## SrCuSi<sub>3</sub> (space group #107)
r²SCAN results
absorptive part ε<sub>2</sub> of the interband dielectric function averaged from 800 to 2500 nm: 20

## BaScNi<sub>4</sub>P<sub>4</sub> (space group #123)
r²SCAN results
absorptive part ε<sub>2</sub> of the interband dielectric function averaged from 800 to 2500 nm: 28

## Ti<sub>2</sub>Rh<sub>3</sub>Zn (space group #123)
r²SCAN results
absorptive part ε<sub>2</sub> of the interband dielectric function averaged from 800 to 2500 nm: 31

## Ca2AgSi3 (space group Fddd)
r²SCAN results
absorptive part ε<sub>2</sub> of the interband dielectric function averaged from 800 to 2500 nm: 14

## Sr<sub>3</sub>Sn<sub>2</sub>N<sub>2</sub> (space group #139)
r²SCAN results
absorptive part ε<sub>2</sub> of the interband dielectric function averaged from 800 to 2500 nm: 10

## HfCuSi (space group #62)
r²SCAN results
absorptive part ε<sub>2</sub> of the interband dielectric function averaged from 800 to 2500 nm: 27

## BaSrIrGe (space group R3m)
r2SCAN+rVV10 results
absorptive part ε<sub>2</sub> of the interband dielectric function averaged from 800 to 2500 nm: 20

## NdNiGe<sub>2</sub> (space group #63)
r²SCAN results
absorptive part ε<sub>2</sub> of the interband dielectric function averaged from 800 to 2500 nm: 24

## SrMg<sub>2</sub>Au<sub>2</sub>Ge<sub>2</sub> (space group #166)
r²SCAN results
absorptive part ε<sub>2</sub> of the interband dielectric function averaged from 800 to 2500 nm: 16

## TiPd<sub>9</sub>In<sub>2</sub> (space group #123)
r²SCAN results
absorptive part ε<sub>2</sub> of the interband dielectric function averaged from 800 to 2500 nm: 43

## MgCu5Ge2 (space group P4/mmm)
r²SCAN results
absorptive part ε<sub>2</sub> of the interband dielectric function averaged from 800 to 2500 nm: 31

## Sc<sub>2</sub>Zn<sub>16</sub>Ga (space group #160)
r²SCAN results
absorptive part ε<sub>2</sub> of the interband dielectric function averaged from 800 to 2500 nm: 49

## Sr<sub>3</sub>Al<sub>4</sub>Ge<sub>2</sub> (space group #189)
r²SCAN results
absorptive part ε<sub>2</sub> of the interband dielectric function averaged from 800 to 2500 nm: 32

## NbCo<sub>9</sub>Al<sub>2</sub> (space group #123)
r²SCAN results
absorptive part ε<sub>2</sub> of the interband dielectric function averaged from 800 to 2500 nm: 38

## NbRuPt<sub>2</sub> (space group #123)
r²SCAN results
absorptive part ε<sub>2</sub> of the interband dielectric function averaged from 800 to 2500 nm: 41

## Sn<sub>4</sub>SbTe<sub>5</sub> (space group #87)
r2SCAN+rVV10 results
absorptive part ε<sub>2</sub> of the interband dielectric function averaged from 800 to 2500 nm: 58